DFT results

* CsRb2KH4 (P4/mmm), -4.5% biaxial strain in the (001) plane: PET-OMat-S (machine-learned potential) elastic strain energy 11.42 meV/atom, mean in-plane stress (negative in compression) -1.614 GPa